[DFT (r2SCAN)] Bi substituting for Al at the Σ7 (321)[-111] symmetric tilt grain boundary in fcc Al, bismuth at an areal density of one atom per 0.30 nm² of interface, tensile loading normal to the interface at 0 K, transverse lattice held constant, 52-site bicrystal with a minimum width of 4.9 Å and interfaces 14 Å apart, strain based on the impurity-free bicrystal's length: distance between the Al-Al neighbours that the load stretches most (at 0% strain) = 3.27 Å, max. cavity radius r_max (to nearest nucleus, ε = 0%) = 2.2 Å, max. cavity radius r_max (to nearest nucleus, ε = 18%) = 2.9 Å, largest lateral slip between neighbouring atoms (at 18% strain) = 2.8 Å